First-principles data

crystal & system & functional & remark & result \\
\hline
clean amorphous InGaZnO$_4$ surface & Cl atom (bonded to Si, and to Zn of the surface) of intact adsorbed SiH2Cl2, adsorbate coverage of 0.86 per nm² & r2SCAN ΔSCF on r2SCAN+rVV10 geometries & its lab check passed, but had no case like this; one small patch, and a learned potential made the glass; at best metastable, as a reacted form is lower & Cl 2p3/2 XPS binding energy referred to the vacuum level of the surface before adsorption and calibrated to a single measured peak 206.84 eV \\
(101) surface of α-cristobalite SiO$_2$ with a single-silanol density of 4.9 nm⁻² & Cl atom (in ClH2HfO2; bonded to Hf; accepting an H bond from O) of the adsorbed product of the step O-HfCl2(OH)* + H2O → O-HfCl(OH)2* + HCl (earlier: HfCl4 binds at O-H and loses Cl as HCl, then H2O replaces the grafted group's Cl with OH, releasing HCl), adsorbate coverage of 0.61 per nm² & PBEsol ΔSCF on r2SCAN+rVV10 geometries & its lab check passed, but had no case like this; the product may have lower forms & Cl 2p3/2 XPS binding energy referred to the vacuum level of the surface before adsorption and calibrated to a single measured peak 204.95 eV \\
pristine RuAl(110) & Cl atom (bonded to W, and to Ru of the surface; one of 4 alike) of intact adsorbed WCl5, adsorbate coverage of 1.00 per nm² & PBEsol ΔSCF on r2SCAN+rVV10 geometries & its lab check passed, but had no case like this; at best metastable, as a reacted form is lower & BE(Cl 2p3/2) relative to the Fermi edge with single-line experimental calibration 198.64 eV \\
Ir(111)-(2×2) with 0.25 ML of O in fcc sites & Cl atom (bonded to B) of intact adsorbed BCl3, adsorbate coverage of 0.98 per nm² & r2SCAN ΔSCF on r2SCAN+rVV10 geometries & its lab check passed, but had no case like this; partly dissociated, with a bond stretched by over 18%; a bond of the surface opens & BE(Cl 2p3/2) relative to the Fermi edge with single-line experimental calibration 198.44 eV \\
bare W(110) & Cl atom (bonded to Mo, and to W of the surface; one of 2 alike) of intact adsorbed MoCl5, coverage 0.88 per nm² & RPBE ΔSCF on r2SCAN+rVV10 geometries & its lab check passed, but had no case like this; may be in another magnetic state; at best metastable, as a reacted form is lower & BE(Cl 2p3/2) relative to the Fermi edge with single-line experimental calibration 198.70 eV \\
bare Rh(111) surface & Cl atom (bonded to Si, and to Rh of the surface; one of 3 alike) of intact adsorbed SiCl4, adsorbate coverage of 1.01 per nm² & PBEsol ΔSCF on r2SCAN+rVV10 geometries & its lab check passed, but had no case like this; at best metastable, as a reacted form is lower & BE(Cl 2p3/2) relative to the Fermi edge with single-line experimental calibration 200.27 eV \\
Si(100)-(2×1), with one Cl on each dimer atom & Cl atom (in CH3AlCl; bonded to Al) of reacted AlMe2Cl (split into CH3AlCl2 (with Cl from the slab, with no bond to the surface) and CH3 (on Si)), coverage 0.85 per nm² & r2SCAN ΔSCF on r2SCAN+rVV10 geometries & its lab check passed, but had no case like this; other products may be lower & Cl 2p3/2 XPS binding energy referred to the vacuum level of the surface before adsorption and calibrated to a single measured peak 204.71 eV \\
gaseous tantalum pentachloride (TaCl5) & Cl atom (bonded to Ta; Cl-Ta 2.27 Å; one of 3 alike), gas phase, single molecule & PBEsol ΔSCF on r2SCAN+rVV10 geometries & its lab check passed, but lacked some of these elements & Cl 2p3/2 BE (vs. E$_{vac}$, one-point calibration to experiment) 206.23 eV; Cl 2p3/2 binding energy minus that of Cl bonded to H in gaseous HCl -1.16 eV \\